First-principles data

Calculations on Fe on Ga's site next to Sc on Ga's site in wurtzite GaN in P63mc (charge +1, spin 2, about C1 symmetry, nucleus: Ga with 4 N at 1.93 to 2.01 Å, 3.15 Å from the atom with the most spin) with r2SCAN on HSE06 geometries (remark: the isotropic part lacks core polarization; in a test radical the isotropic part was over 25% off the all-electron value) yield an isotropic hyperfine parameter a(⁶⁹Ga) of 18.1 MHz and a ⁶⁹Ga anisotropic hyperfine parameter b (A∥ = a + 2b) of -0.21 MHz.
Calculations on S on O's site next to S on O's site in β-Ga2O3 in C2/m (charge +1, spin 1/2, on the O site with 3 Ga at a mean 1.91 Å and the O site with 3 Ga at a mean 1.91 Å, about Ci symmetry, nucleus: Ga with 4 O at 1.83 to 1.86 Å, 4.77 Å from the atom with the most spin, mean of 2 alike) with PBEsol on HSE06 geometries (remark: this charge is never the stable one; the isotropic part lacks core polarization) yield an isotropic hyperfine parameter a(⁶⁹Ga) of 19.8 MHz and a ⁶⁹Ga anisotropic hyperfine parameter b (A∥ = a + 2b) of 1.49 MHz.
With DD-PBE0 on HSE06 geometries, we obtain for As on Ga's site next to Ga on As's site in zinc-blende GaAs in F-43m (charge -1, spin 1/2, about C3v symmetry, nucleus: Ga with 4 As at 2.45 to 2.46 Å, 6.11 Å from the atom with the most spin, mean of 6 alike) (remark: this charge is never the stable one; the isotropic part lacks core polarization) an isotropic hyperfine parameter a(⁶⁹Ga) of 77.4 MHz and a ⁶⁹Ga anisotropic hyperfine parameter b (A∥ = a + 2b) of 1.64 MHz.